Calculated properties

According to DFT-r2SCAN, a He interstitial in Ti5Sn3 (#193) has a binding energy of a single interstitial He atom of -1.84 eV, a ΔV on adding one He atom of 7.7 Å3 and a M_tot(host cell + one He atom) − M_tot(host cell) of 3.15 Bohr magnetons. At the VASP (PBEsol with hybrid band edges) level, ZnTe doped to 10^17 cm⁻³ with lithium and grown at 800 °C with the anion chemical potential a fraction 1 of the way from the anion-poor to the anion-rich limit shows a log₁₀(p/cm⁻³) of 17.35, a log10 of the compensating charge concentration in cm⁻³ of 15.18, a log10 dopant solubility [cm^-3] of 20.68 and a supersaturation of the dopant of -0.814 eV. At the RPBE level, the (10-10) surface of Co2Ni3Ga4 (P-31m) shows an adsorption energy of atomic hydrogen at the GGA-RPBE level of -0.13 eV, a RPBE adsorption energy of CH3 of 1.22 eV and an E_ads(H) − E_ads(CH3) (RPBE) of -1.35 eV. At the DFT-HSE06 level, threefold-coordinated oxygen vacancy adjacent to La in polar HfO2 at Δμ(O) = −3 eV (remark: Fermi level 2 eV below the conduction edge) shows a ΔE_f of 2.77 eV. At the DFT-r2SCAN level, Rb26Si6O25 (#2) shows a theoretical E_gap of 1.72 eV. At the r2SCAN hyperfine tensor level, 3C-SiC:VV⁰ [side: Ge, back: Ge, strain (%): (0, +2, −2)] shows an anisotropic hyperfine constant b of ¹³C at C1 of 23.0 MHz. At the DFT-HSE06 level, defect chalcopyrite mercury thiogallate (#82) shows a theoretical E_gap of 2.70 eV. When it is measured, the band gap is 2.84 eV (defect chalcopyrite, 298 K). At the r2SCAN+rVV10 level, SrCu2Si (#194) shows a mass density of 5.23 g cm⁻³, a cohesive energy of the solid of 4.07 eV/atom and a Fermi-level density of states of 0.34 per eV per atom.